DFT results

compound  system  method  remark  switching barrier [meV per formula unit]  energy of the reversed state relative to the start, with the dopants left in place [meV per formula unit]  spontaneous polarization (half the charge switched along c) [μC/cm²]
polar orthorhombic (Pca21) ZrO2 with Eu on 6.25% of the cation sites and compensating vacancies on 1.56% of the O sites  stress-free, one quasi-random Zr30Eu2O63 cell, uniform polarization reversal with oxygen crossing the cation planes, through Pbcm  DFT (r2SCAN)  not checked against measurements  156.2  17.4  68.8
polar orthorhombic (Pca21) HfO2 with La on 6.25% of the cation sites and compensating vacancies on 1.56% of the O sites  ε = -1% (biaxial), (001) film, Hf30La2O63 SQS supercell, uniform P reversal, oxygen moving across the cation planes via a Pbcm structure  DFT (PBEsol)  not checked against measurements  151.4  4.8  66.1